{"compound": "tetragonal Cu1 P2 Si1", "space_group": "I-42d, #122", "method": "r2SCAN", "calculated band gap [eV]": 0.0}
{"compound": "tetragonal B1 Ni1 Rh2 Sc1", "space_group": "P4/mmm, #123", "method": "PBEsol+DMFT", "calculated band gap [eV]": 0.0}
{"compound": "tetragonal Ge1 Pd1 Pt1", "space_group": "P4/nmm, #129", "method": "PBEsol", "calculated band gap [eV]": 0.0}
{"compound": "trigonal ordered Hg0.125Zn0.875S0.75Te0.25", "space_group": "P3m1, #156", "method": "HSE06", "calculated band gap [eV]": 0.9}
{"compound": "Ga3PAs2", "space_group": "I-4m2", "method": "LMBJ", "calculated band gap [eV]": 1.9}
{"compound": "tetragonal Nb3 Pd2", "space_group": "I4/mmm, #139", "system": "-1.5% (001) biaxial strain", "method": "optB88-vdW", "calculated band gap [eV]": 0.0}
{"compound": "orthorhombic barium orthostannate", "space_group": "Pbam, #55", "system": "fixed Ba2PtO4 cell", "method": "HSE06", "calculated band gap [eV]": 3.8}
{"compound": "brookite titania", "space_group": "Pbca, #61", "method": "HSE06", "calculated band gap [eV]": 3.9, "expt.": "band gap 3.0 eV (brookite)"}
{"compound": "tetragonal Ni1 Ru2 Y3", "space_group": "P4/mmm, #123", "system": "-1% (110) biaxial strain", "method": "r2SCAN", "calculated band gap [eV]": 0.0}
{"compound": "tetragonal lithium gallium sulfide", "space_group": "I-42d, #122", "method": "HSEsol", "calculated band gap [eV]": 4.3, "expt.": "LiGaS2 (Pna21): band gap 4.15 eV"}
{"compound": "monoclinic Al3 As4 Bi1 Ga2 In1 Sb1", "space_group": "Cm, #8", "method": "HSE06", "calculated band gap [eV]": 0.5}
{"compound": "magnesia", "system": "+2% uniaxial strain parallel to [001]", "method": "HSE06", "calculated band gap [eV]": 6.4, "expt.": "unstrained MgO (Fm-3m): band gap 7.8 eV (direct)"}